Calculated properties

- N1 Zr3 in P6_322: DFT (PBEsol) resistivity of a square wire of width 8 nm at 300 K 66.4 μΩ-cm
- Ba1 Cu1 Ge1 in P6_3/mmc: DFT (PBEsol) resistivity of a square wire of width 8 nm at 300 K 36.0 μΩ-cm
- Hg4 Pt1 in Im-3m: DFT (PBEsol) resistivity of a square wire of width 8 nm at 300 K 50.8 μΩ-cm
- LiAu2Al2 in P-3m1: DFT (PBEsol) resistivity of a square wire of width 8 nm at 300 K 19.7 μΩ-cm
- BaMgSn in P4/nmm: DFT (PBEsol) resistivity of a square wire of width 8 nm at 300 K 152.2 μΩ-cm
- Ag1 Bi2 Na1 Rh2 in P-3m1: DFT (PBEsol) resistivity of a square wire of width 8 nm at 300 K 27.3 μΩ-cm
- AuIn in P63/mmc: DFT (PBEsol) resistivity of a square wire of width 8 nm at 300 K 21.7 μΩ-cm
- Al1 Ge1 H1 La1 in P4/nmm: DFT (PBEsol) resistivity of a square wire of width 8 nm at 300 K 43.0 μΩ-cm